Computed values

layered perovskite Sr2RuO4 (I4/mmm, tetragonal), N replacing O (next to 1 Ru), substitution level 1/20 by N12 => density of states N(E) averaged over approximately EF ± 0.4 eV 0.564 states/eV per atom
YScIn6 (P4/mmm, tetragonal), Ge replacing In (next to 8 In and 4 Y), substitution level 1/24 by HSE06 => density of states N(E) averaged over approximately EF ± 0.4 eV 0.366 states/eV per atom
TaPtCu4 (F-43m) by r2SCAN+SOC (remark: doubtful: the average over energy may be far from the value at the Fermi level itself, and can even change the other way) => density of states N(E) averaged over approximately EF ± 0.4 eV 0.421 states/eV per atom
NbAsSe5 (P21/m, monoclinic) by v2-sregTM => density of states N(E) averaged over approximately EF ± 0.4 eV 0.299 states/eV per atom
HfTi4Mo3Si8 (Pmm2), As substituting for Si (site 2 of 4), 1 in 16 by HSE06 => density of states N(E) averaged over approximately EF ± 0.4 eV 0.381 states/eV per atom
TaNb (Fd-3m), Ti substituting for Nb, 1 in 16 by r2SCAN+SOC => density of states N(E) averaged over approximately EF ± 0.4 eV 1.375 states/eV per atom
Nb2Pt9Au (P4/mmm), Ta substituting for Nb, 1 in 8 by r²SCAN => density of states N(E) averaged over approximately EF ± 0.4 eV 0.464 states/eV per atom
IrPd3As8 (R-3, rhombohedral) by MGGAC => density of states N(E) averaged over approximately EF ± 0.4 eV 0.311 states/eV per atom
Nb2MoRu4Ag (P4/mmm, tetragonal), neutral Ru on the Ag site, 32-atom host supercell by r2SCAN+SOC => density of states N(E) averaged over approximately EF ± 0.4 eV 0.876 states/eV per atom
AuAgCuIn3 (C2/m, monoclinic) by vdW-DF-cx => density of states N(E) averaged over approximately EF ± 0.4 eV 0.325 states/eV per atom
HfTiSb (P4/nmm, tetragonal), In replacing Sb, substitution level 1/8 by PBEsol => density of states N(E) averaged over approximately EF ± 0.4 eV 0.654 states/eV per atom
MoAl5 (P6322, hexagonal), Mg replacing Al (site 3 of 3), substitution level 1/40 by PBEsol => density of states N(E) averaged over approximately EF ± 0.4 eV 0.209 states/eV per atom